Calculated properties

* a-Al2O3 (7.2 OH/nm²) bearing O-WF5* from O-H* + WF6 → O-WF5* + HF, reaction WF5* + H2 → WHF4* + HF, 1.11 nm² surface unit cell, gas-phase pressure of 10 Pa: transition-state theory on ωB97M-V//r2SCAN+rVV10 (remark: not checked against measurements; one patch of a glass that a learned potential made; the precursor's own reaction is doubtful; the slab has a lower form) log10(net TOF / s⁻¹) at 150 °C, without competing reactions -18.1, log10(net TOF / s⁻¹) at 250 °C, without competing reactions -14.2, log10(net TOF / s⁻¹) at 350 °C, without competing reactions -11.6, log10(net TOF / s⁻¹) at 450 °C, without competing reactions -9.7
* amorphous HfO2 surface with an OH density of 6.7 nm⁻², reaction Ru(tmm)(CO)3 → Ru(tmm)(CO)2* + CO (Ru(tmm)(CO)3 = tricarbonyl(trimethylenemethane)ruthenium) at a full inhibitor layer of butylphosphonic acid (bound by BuPO3H2 + OH* → PC4H10O3* + H2O; 3.3 per nm²), less one molecule per cell,, 1.19 nm² surface unit cell, gas-phase pressure of 10 Pa: transition-state theory on HSE06-D3(BJ)//r2SCAN+rVV10 (remark: not checked against measurements; an unconfirmed saddle; one patch of a glass that a learned potential made; with estimated vibrations) log10(net TOF / s⁻¹) at 150 °C, without competing reactions -17.0, log10(net TOF / s⁻¹) at 250 °C, without competing reactions -13.8, log10(net TOF / s⁻¹) at 350 °C, without competing reactions -11.7